HISS+SOC gives tetragonal Ca-Au-Mg compound Ca2AuMg (space group P4/mmm, tetragonal) (remark: without LO-TO splitting) a top zone-centre optical mode of 254 cm⁻¹. PBEsol+DMFT predicts that tetragonal titanium gallium carbide Ti6Ga2C (space group P4/mmm, tetragonal) has a largest persistent d-electron local moment in the paramagnet of 0.334 μ_B, a max. instantaneous d moment of 1.677 μ_B and a quasiparticle mass renormalization of 1.284.